Simulation summary

crystal & space group & case & functional & result \\
\hline
CrInBa$_{3}$O$_{6}$ & R$\bar{3}$c & - & DFT-r2SCAN & G 53 GPa; elastic modulus 138 GPa \\
LiNbO3-type FeScO3 & R3c & - & DFT-HSE06 & calculated energy band gap 4.01 eV \\
Cu$_{9}$Mg$_{2}$La & P6$_{3}$/mmc & (0001) facet & DFT-r2SCAN & surface formation energy 1.42 J/m2 \\
Al$_{6}$Cu$_{3}$Fe & P3m1 & - & r²SCAN, from the Fermi surface & average Drude plasma frequency 3.50 eV \\